At the ωB97X-D3(BJ) level, the gas-phase silylation reaction RhCl(CO)2 + SiH2Cl2 → Rh(SiHCl2)(CO)2 + HCl (remark: an atom bridges the metal and another atom in the product) shows a r(Rh–Si) for the bond formed in the first product of 2.26 Å, a Mayer bond order of the new Rh-Si bond in the first product of 0.86 and a q_Rh (Hirshfeld, product 1) of 0.06 e.